We ran DFT-r2SCAN on Si3CGe2 (I-4m2) (-3.6% uniaxial strain along [110], other dimensions held) and found that its density of states within about 0.2 eV of the Fermi energy is 0.053 states/eV per atom, its E(ε) − E(0) is 13.20 meV atom⁻¹ and its tension-positive uniaxial stress is -6.922 GPa.
When Ti₄Ga₃ (P6/mmm) is calculated with DFT-PBEsol, the density of states within about 0.2 eV of the Fermi energy is 0.427 states/eV per atom, the modulus of rigidity (Hill average) is 103.0 GPa, the isotropic Young's modulus in the Voigt–Reuss–Hill (VRH) scheme is 244.7 GPa, the c11 is 274.3 GPa, the c12 is 54.24 GPa and the c13 is 66.31 GPa.
We ran TPSS on Y₂Co₃Al (R-3m) and found that its density of states within about 0.2 eV of the Fermi energy is 0.926 states/eV per atom.
When Ba₄Au (Pm-3m) is calculated with DFT-HSE06, the density of states within about 0.2 eV of the Fermi energy is 0.670 states/eV per atom, the modulus of rigidity (Hill average) is 7.95 GPa, the isotropic Young's modulus in the Voigt–Reuss–Hill (VRH) scheme is 20.02 GPa, the c11 is 25.21 GPa, the c12 is 8.21 GPa and the c44 is 7.60 GPa.